r²SCAN predicts that an O atom (bonded to 2 In and 1 Zn; 3.66 Å from the defect) at an O vacancy (charge +2; the missing O was bonded to 1 Ga and 3 Zn; nearest metals Ga at 2.3 Å, Zn at 2.6 Å, Zn at 3.1 Å, Zn at 3.5 Å and Ga at 3.6 Å) in underdense amorphous InGaZnO4 of density 5.53 g/cm³ (remark: such values missed their lab check; a learned potential made the glass) has a ¹⁷O quadrupole coupling C_Q (eQV_zz/h) of 3.02 MHz and a quadrupolar asymmetry parameter ηQ of 0.31.

HSE06 on r²SCAN geometries gives an O atom (bonded to 1 In and 2 Ga; 3.19 Å from the defect) at an O vacancy holding one H (charge -1; as H on metal; the missing O was bonded to 3 In and 1 Ga; nearest metals Ga at 1.7 Å, In at 2.4 Å, In at 2.6 Å, In at 2.9 Å and In at 3.4 Å) in amorphous In-Ga-Zn oxide (In:Ga:Zn = 3:1:1) (remark: such values missed their lab check; a learned potential made the glass; it may ionize in a larger cell; metals trap two of the electrons, and in HSE06 such forms are almost never as stable as charge +1; includes a lasting rearrangement of the glass) a ¹⁷O quadrupole coupling C_Q (eQV_zz/h) of 5.23 MHz.